Calculated properties

TASK run on interstitial H near Si3N4-covered polar faces of GaN, GaN side of interface 1 ((0001) Ga face, adjoining Si3N4), distance 2.3 Å, bonded neighbors 1 N for charge +1 and 2 Ga for charge -1 (remark: one site in one model; shallow levels aren't counted) finished: thermodynamically stable charge state for E_F at the GaN valence band maximum = 1 e, stable defect charge state at E_F = E_C of GaN = -1 e